Simulation summary

At the r²SCAN level, NiV$_3$Nb$_2$ in P6$_3$/mmc shows a resistivity times mean free path along worst axis of 12.8 ×10⁻¹⁶ Ω m².

According to r2SCAN+rVV10 shifted to the HSE06 gap, C$_8$H$_4$N$_2$S$_2$ in P2$_1$/c has an onset of direct absorption at 1 per μm of 3.74 eV, a computed onset above band gap of 0.01 eV, an onset of direct absorption at 10 per μm of 3.79 eV, a direct absorption at 589 nm of 0.00 per μm and an efficiency of an ideal solar cell 0.5 μm thick by direct absorption of 0.4 %.

According to r2SCAN shifted to the HSE06 gap with spin–orbit coupling, Ba$_3$PoSe$_2$ in P$\bar{3}$m1 has a refractive index at long wavelengths of 2.33, an electronic permittivity of 5.43, a refractive index at 589 nm of 2.69, a birefringence at long wavelengths of 0.009, a birefringence at 589 nm of 0.054 and an onset of direct absorption at 1 per μm of 2.08 eV.

According to r²SCAN, Mg2Au9 in C2/m has a resistivity times mean free path along worst axis of 14.8 ×10⁻¹⁶ Ω m².

At the r²SCAN level, Ti2Ni2Zn in Immm shows a formation energy of -0.3 eV/atom.

At the r2SCAN+U+rVV10 level, MnCaLiCl$_5$ in C2/c shows a formation energy of -2.1 eV/atom.

According to r²SCAN, LiThPdGe2 in I-4m2 has a nearest neighbours (Ge–Ge) of 2.49 Å, a nearest neighbours (Li–Ge) of 2.53 Å, a nearest neighbours (Pd–Ge) of 2.53 Å and a nearest neighbours (Th–Ge) of 3.20 Å.

At the r2SCAN+U level, InFeBa$_2$O$_6$ in Fm$\bar{3}$m shows a colour CIELAB (L*) of 44, a colour CIELAB (a*) of 1, a colour CIELAB (b*) of -20 and a colour CIELAB (C*) of 20.

According to r2SCAN+rVV10, YK$_2$RbCl$_6$ in R3 has a nearest neighbours (Y–Cl) of 2.64 Å, a nearest neighbours (K–Cl) of 3.04 Å and a nearest neighbours (Rb–Cl) of 3.14 Å.

At the r²SCAN level, Co$_6$Mn$_6$Hf in Immm shows a net magnetic moment of 2.3 μB/atom.

According to r²SCAN, InMn$_2$C in P6$_3$/mmc has a nearest neighbours (Mn–C) of 2.00 Å and a nearest neighbours (Mn–In) of 2.87 Å.

At the r²SCAN level, Al$_{28}$Ta in I$\bar{4}$3m shows a states at Fermi level with spin-orbit coupling of 0.45 per eV per atom and a cohesive energy with spin-orbit coupling of 3.68 eV/atom.

At the r²SCAN level, PuCuTlS$_3$ in Cmcm shows a mean electron effective mass of 6.40 m_e.

According to HSE06, Mn2Ga4O9 in C2/c has a computed least direct gap of 2.86 eV.

According to r2SCAN+rVV10, Sc$_2$BiCs$_3$Te$_6$ in C2/m has an electrons per atom (filled shells, Cs 5p) of 6.0, a band centre from the valence band top (filled shells, Cs 5p) of -8.80 eV, an electrons per atom (filled shells, Bi 6s) of 2.0, a band centre from the valence band top (filled shells, Bi 6s) of -10.37 eV, an electrons per atom (filled shells, Bi 6p) of 2.5 and an electrons per atom (filled shells, Sc 3d) of 1.6.

At the r2SCAN+rVV10 level, AuAlTe in C2/m shows a states at the Fermi level of 0.084 per eV per atom.